Calculated properties

When tin difluoride (space group P41212) (uniaxially strained by -1.6% along [100]) is calculated with WC, the calculated min. direct gap is 3.785 eV.
We ran GGA-PBEsol on Mn2NiMgAl4 (space group Pmmm) and found that its mean density of states in a window of roughly ±0.2 eV centred on EF is 0.488 states/eV per atom, its spin polarization P close to the Fermi level is -1.94 % and its maximum spin magnetic moment on a single atom is 2.494 μ_B.
When NbTaMo2Si4 (space group Pmmm) is calculated with GGA-PBEsol, the mean density of states in a window of roughly ±0.2 eV centred on EF is 0.595 states/eV per atom.
When Cs2AgYBr6 (space group P4/mmm) (P4/mmm order with 33% unlike pairs) is calculated with GGA-PBEsol, the crystallographic density Dx is 4.422 g/cm³ and the average nearest-neighbour interatomic distance is 2.916 angstrom.
When CsSnCl2Br (space group P4/mmm) (+2% biaxial strain in the (001) plane) is calculated with PET-OMAD-S (machine-learned potential), the volume per atom is 36.2 Å³ per atom.
When Au2VO3 (space group C2/c) is calculated with PBE+U, the formation energy from the elements is -1.27 eV atom⁻¹.
When ordered Hf0.25Ti0.75O2 (space group P2/m) ((001)-plane biaxial strain: -2.4%) is calculated with GFN1-xTB (tight binding), the calculated min. direct gap is 1.468 eV.
We ran r2SCAN+D3(BJ) on an atomically thin sheet of Sb2SSeI2 (both in-plane lattice constants changed by +1.5%) and found that its ionization energy is 6.32 eV.
When tetragonal lithium indate ((001)-plane biaxial strain: -1.2%) is calculated with GGA-PBE (remark: without LO-TO splitting), the maximum zone-center phonon frequency (no LO-TO splitting) is 564 1/cm.
When CrRuPt2Cd2 (space group R3m) is calculated with r²SCAN, the maximum spin magnetic moment on a single atom is 3.608 μ_B.
When Sr2ZrTiO6 (space group P4/mcc) is calculated with rigid-ion Morse (force field), the volume per atom is 13.1 Å³ per atom.
We ran HSE on MnSnTa2O8 (space group C2/m) (spins alternating (001) planes) and found that its calculated energy band gap is 3.12 eV.
We ran r²SCAN on CoFe (space group R-3m) and found that its total magnetic moment per atom is 2.25 μB/atom. In experiments on CoFe (Pm-3m), the saturation moment per atom is 2.42 μB (ordered alloy).
We ran PET-OMAD-S (machine-learned potential) on ordered Ga0.5Al0.5As (space group P3m1) and found that its softest optical mode frequency at q = 0 (negative if unstable) is 56.44 1/cm.
We ran vdW-DF-C09 on cobalt diiodide (space group C2/m) and found that its mean density of states in a window of roughly ±0.2 eV centred on EF is 1.143 states/eV per atom, its spin polarization P close to the Fermi level is -23.21 % and its maximum spin magnetic moment on a single atom is 1.636 μ_B.
We ran HSE06@PBE on ordered Ge0.25Si0.75O2 (space group R3m) and found that its calculated min. direct gap is 6.656 eV.